DFT results

IrPdCuGa [F-43m], substitutional Li impurity at the Ga site (Li$_{\mathrm{Ga}}$), 1 out of 8 by DFT-r2SCAN => density of states within about 0.4 eV of the Fermi level 0.527 states/eV per atom
VIrO$_5$ [C2/c] by DFT-PBEsol => density of states within about 0.4 eV of the Fermi level 0.476 states/eV per atom
BaGa$_4$Al$_3$ [P4/mmm], substitutional Zn impurity at the Al site (Zn$_{\mathrm{Al}}$) (8-fold site), x_Zn = 4.17% by DFT-HSE06 => density of states within about 0.4 eV of the Fermi level 0.244 states/eV per atom
CaNbPd$_6$ [P4/mmm], neutral Pd vacancy (V$_{\mathrm{Pd}}$) (next to 4 Nb and 8 Pd), calculated in a cell of 32 atoms by OFR2 (remark: doubtful) => density of states within about 0.4 eV of the Fermi level 0.376 states/eV per atom
HfNi$_7$As$_2$ [I4/mmm], neutral Hf vacancy (V$_{\mathrm{Hf}}$), calculated in a cell of 50 atoms by DFT-HSE06 => density of states within about 0.4 eV of the Fermi level 0.321 states/eV per atom
MnRuBi$_2$P$_2$ [Pm] by SCAN => density of states within about 0.4 eV of the Fermi level 0.373 states/eV per atom, spin polarisation near the Fermi level -1.70 %, largest spin moment on one atom 3.366 μB
half-Heusler YbPtSb, neutral Sb on the Pt site (Sb$_{\mathrm{Pt}}$), calculated in a cell of 24 atoms by HISS => density of states within about 0.4 eV of the Fermi level 0.478 states/eV per atom
Mn$_2$CoSn [F-43m] by DFT-PBEsol (remark: doubtful) => density of states within about 0.4 eV of the Fermi level 0.975 states/eV per atom, spin polarisation near the Fermi level 52.19 %, largest spin moment on one atom 2.969 μB